Calculated properties

Na6(SO4)2ClF (Fm-3m) was studied in r2SCAN, where its average phonon frequency of the Na atoms equals 193 cm⁻¹, its average phonon frequency of the S atoms equals 684 cm⁻¹, its average phonon frequency of the Cl atoms equals 138 cm⁻¹, its average phonon frequency of the O atoms equals 493 cm⁻¹ and its average phonon frequency of the F atoms equals 296 cm⁻¹. AgTaS3 (Cmcm, orthorhombic) was studied in r2SCAN, where its average phonon frequency of the Ag atoms equals 74 cm⁻¹, its average phonon frequency of the Ta atoms equals 147 cm⁻¹ and its average phonon frequency of the S atoms equals 285 cm⁻¹. YCoGe (Pnma) was studied in r2SCAN, where its average phonon frequency of the Y atoms equals 149 cm⁻¹, its average phonon frequency of the Co atoms equals 163 cm⁻¹ and its average phonon frequency of the Ge atoms equals 172 cm⁻¹. Li2Ni3AsO8 (R-3, rhombohedral) was studied in r²SCAN+U, where its average phonon frequency of the Li atoms equals 413 cm⁻¹, its average phonon frequency of the Ni atoms equals 315 cm⁻¹, its average phonon frequency of the As atoms equals 303 cm⁻¹ and its average phonon frequency of the O atoms equals 493 cm⁻¹. Ti3ZnN (Cmcm, orthorhombic) was studied in r2SCAN, where its average phonon frequency of the Ti atoms equals 249 cm⁻¹, its average phonon frequency of the Zn atoms equals 167 cm⁻¹ and its average phonon frequency of the N atoms equals 531 cm⁻¹. CaIn2As2 (R-3m, rhombohedral) was studied in r²SCAN+rVV10, where its average phonon frequency of the Ca atoms equals 159 cm⁻¹, its average phonon frequency of the In atoms equals 115 cm⁻¹ and its average phonon frequency of the As atoms equals 153 cm⁻¹. MnRh (Pm-3m) was studied in r2SCAN, where its average phonon frequency of the Mn atoms equals 205 cm⁻¹ and its average phonon frequency of the Rh atoms equals 143 cm⁻¹. 3R-silver indium oxide was studied in r2SCAN, where its average phonon frequency of the Ag atoms equals 105 cm⁻¹, its average phonon frequency of the In atoms equals 174 cm⁻¹ and its average phonon frequency of the O atoms equals 435 cm⁻¹. Within r2SCAN, LuAP (LuAP) is found to have an average phonon frequency of the Lu atoms of 137 cm⁻¹, an average phonon frequency of the Al atoms of 431 cm⁻¹ and an average phonon frequency of the O atoms of 481 cm⁻¹. ZrCoAs (F-43m) was studied in r2SCAN, where its average phonon frequency of the Zr atoms equals 195 cm⁻¹, its average phonon frequency of the Co atoms equals 217 cm⁻¹ and its average phonon frequency of the As atoms equals 193 cm⁻¹. Within r2SCAN, AgTeO4 (P21/c, monoclinic) is found to have an average phonon frequency of the Ag atoms of 146 cm⁻¹, an average phonon frequency of the Te atoms of 243 cm⁻¹ and an average phonon frequency of the O atoms of 436 cm⁻¹. Within r²SCAN+rVV10, Nb2PS10 (P21212, orthorhombic) is found to have an average phonon frequency of the Nb atoms of 236 cm⁻¹, an average phonon frequency of the P atoms of 411 cm⁻¹ and an average phonon frequency of the S atoms of 271 cm⁻¹. ScIn(PO4)2 (I-4m2, tetragonal) was studied in r2SCAN, where its average phonon frequency of the Sc atoms equals 274 cm⁻¹, its average phonon frequency of the In atoms equals 170 cm⁻¹, its average phonon frequency of the P atoms equals 644 cm⁻¹ and its average phonon frequency of the O atoms equals 519 cm⁻¹. Within r2SCAN, Hf3Ni3As4 (I-43d, cubic) is found to have an average phonon frequency of the Hf atoms of 107 cm⁻¹, an average phonon frequency of the Ni atoms of 220 cm⁻¹ and an average phonon frequency of the As atoms of 187 cm⁻¹. ordered AgInSe0.5S1.5 (C2, monoclinic) was studied in r²SCAN+rVV10, where its average phonon frequency of the Ag atoms equals 69 cm⁻¹, its average phonon frequency of the In atoms equals 123 cm⁻¹, its average phonon frequency of the Se atoms equals 149 cm⁻¹ and its average phonon frequency of the S atoms equals 251 cm⁻¹. Within r²SCAN+U, Sc3MoO6 (R-3, rhombohedral) is found to have an average phonon frequency of the Sc atoms of 285 cm⁻¹, an average phonon frequency of the Mo atoms of 233 cm⁻¹ and an average phonon frequency of the O atoms of 434 cm⁻¹.